First-principles data

Calculations on one Ar atom on free-standing graphene with a 21.8° tilt boundary of pentagons and heptagons (in its physisorption well) with r²SCAN+rVV10 yield a distance from the sheet's mid-plane of 3.29 Å, a lateral distance from the defect's centre of 0.12 Å, a Bader charge of Ar of 0.00 e, a shortest distance from the guest Ar to the sheet's C of 3.58 Å, a largest displacement of an atom of the sheet of 0.04 Å and a net spin moment of 0.00 μB.

With r²SCAN+rVV10, we obtain for a single Ni atom on unsupported pristine trigonal-prismatic (1H) monolayer WSe2 at 6% equibiaxial tensile strain (at the site where it adsorbs) (remark: this method missed its lab check) a distance from the sheet's mid-plane of 0.77 Å.

Calculations on single Ir atom on freestanding 1T-ZrS2 monolayer with two S vacancies at nearest sites on opposite faces (at the first-order saddle point of the penetration path) with r²SCAN+rVV10 yield a distance from the sheet's mid-plane of 0.23 Å, a Bader charge of Ir of -1.03 e, a shortest Ir-Zr distance of 2.43 Å, a shortest Ir-S distance of 2.51 Å and a deformation energy of the sheet of 0.87 eV.

Calculations on one Cd atom on free-standing single-layer h-BN with a one-ring hole of six atoms, mono-H-terminated at its 6 rim atoms (at the site where it adsorbs) with r²SCAN+rVV10 (remark: this method missed its lab check) yield a distance from the sheet's mid-plane of 2.63 Å.

Calculations on one platinum atom on a free-standing, defect-free hexagonal BN monolayer (at the first-order saddle point of the penetration path) with r²SCAN+rVV10 yield a distance from the sheet's mid-plane of 1.59 Å, a Bader charge of Pt of -0.18 e, a Hirshfeld moment of Pt of 0.00 μB, a net spin moment of 0 μB, a shortest Pt-B distance of 2.00 Å and a shortest Pt-N distance of 2.03 Å.

Calculations on one Sn atom on free-standing pristine monolayer GaS (where it lands) with r²SCAN+rVV10 (remark: this method missed its lab check) yield a distance from the sheet's mid-plane of 4.88 Å.

Calculations on one Pd atom on a free-standing graphene membrane with a F-terminated nanopore made by removing one six-membered ring, with 6 rim atoms bearing one F each (at the site where it adsorbs) with r²SCAN+rVV10 (remark: this method missed its lab check) yield a distance from the sheet's mid-plane of 1.95 Å.

With r²SCAN+rVV10, we obtain for Y single atom on pristine 1T-phase SnS2 monolayer, free-standing (at the first-order saddle point of the penetration path) (remark: a lower path may be missing) a distance from the sheet's mid-plane of 1.22 Å, a Bader charge of Y of 1.95 e, a shortest Y-S distance of 2.57 Å, a shortest Y-Sn distance of 3.35 Å and a deformation energy of the sheet of 6.55 eV.

With r²SCAN+rVV10, we obtain for one Ca atom on free-standing monolayer h-BN with a six-atom hole (one ring) whose 6 rim atoms each carry one H (at the transition state for passing through) a distance from the sheet's mid-plane of 0.00 Å, a Bader charge of Ca of 1.21 e, a Hirshfeld moment of Ca of 0.08 μB, a net spin moment of 0 μB, a shortest Ca-H distance of 2.10 Å and a shortest Ca-B distance of 2.39 Å.

With r²SCAN+rVV10, we obtain for single Y atom on freestanding monolayer 1H-WS2 with one W and its six coordinating S atoms removed (at the site where it adsorbs) (remark: this method missed its lab check) a distance from the sheet's mid-plane of 1.08 Å.

With r²SCAN+rVV10, we obtain for single Ga atom on freestanding 1T-HfS2 monolayer with two S vacancies at nearest sites on opposite faces (at the first-order saddle point of the penetration path) a distance from the sheet's mid-plane of 0.00 Å, a Bader charge of Ga of -0.67 e, a shortest Ga-Hf distance of 2.53 Å and a deformation energy of the sheet of 1.80 eV.

With r²SCAN+rVV10, we obtain for an Sn adatom on suspended graphene with a V4 vacancy (a C atom plus its three nearest neighbours) (at the first-order saddle point of the penetration path) (remark: a lower path may be missing) a distance from the sheet's mid-plane of 0.02 Å, a Bader charge of Sn of 1.52 e, a shortest Sn-C distance of 2.14 Å and a deformation energy of the sheet of 4.77 eV.

Calculations on one Au adatom on unsupported monolayer graphene bearing a divacancy in the 555-777 configuration (at the first-order saddle point of the penetration path) with r²SCAN+rVV10 yield a distance from the sheet's mid-plane of 1.13 Å, a Bader charge of Au of 0.41 e, a shortest Au-C distance of 2.04 Å and a deformation energy of the sheet of 7.49 eV.

With r²SCAN+rVV10, we obtain for single Bi atom on freestanding 1T-PtSe2 monolayer with two Se vacancies at nearest sites on opposite faces (at the site where it adsorbs) (remark: this method missed its lab check) a distance from the sheet's mid-plane of 1.73 Å.

Calculations on one Sn atom on free-standing single-layer h-BN with a one-ring hole of six atoms, mono-H-terminated at its 6 rim atoms (at the first-order saddle point of the penetration path) with r²SCAN+rVV10 yield a distance from the sheet's mid-plane of 0.27 Å, a Bader charge of Sn of 0.47 e, a Hirshfeld moment of Sn of 0.00 μB, a net spin moment of 0 μB, a shortest Sn-H distance of 1.89 Å and a shortest Sn-B distance of 2.29 Å.

Calculations on one Mg atom on free-standing graphene with a single C vacancy (where it lands) with r²SCAN+rVV10 (remark: this method missed its lab check) yield a distance from the sheet's mid-plane of 1.64 Å.